First-principles data

HSE06 on r2SCAN geometries predicts that a Ga atom (bonded to 4 O; 2.42 Å from the defect) at interstitial H (charge -1; as a hydroxyl; nearest metals Ga at 2.4 Å, Zn at 2.5 Å, In at 3.1 Å, Ga at 3.4 Å and Zn at 3.6 Å) in low-density a-InGaZnO$_4$ model with ρ = 5.53 g·cm⁻³ (remark: such values missed their lab check; a learned potential made the glass; metals trap two of the electrons, and in HSE06 such forms are almost never as stable as charge +1; includes a lasting rearrangement of the glass) has a ⁷¹Ga QCC (C_Q) of -20.4 MHz.

LAK on r2SCAN geometries gives a Ga atom (bonded to 5 O; 2.96 Å from the defect) at interstitial H (charge -1; as H on metal; nearest metals Ga at 1.6 Å, Ga at 2.4 Å, Ga at 2.6 Å, Ga at 2.9 Å and Ga at 2.9 Å) in Ga$_2$O$_3$ with an amorphous structure (remark: such values missed their lab check; a learned potential made the glass; the structure isn't a minimum in HSE06; usually not the lowest form at this charge) a ⁷¹Ga QCC (C_Q) of 5.8 MHz.